Crystal & Symmetry & Theory & Free path beyond which half of the heat is carried at 300 K by the Boltzmann equation in r2SCAN+U [nm] & Share of the heat-carrying phonons' scattering that is by four-phonon collisions at 300 K by the Boltzmann equation in r2SCAN+U [%] \\
\hline
NaFeSnO$_{4}$ & Pmc2$_{1}$, No. 26 & r²SCAN+U & 27.6 & 7.8 \\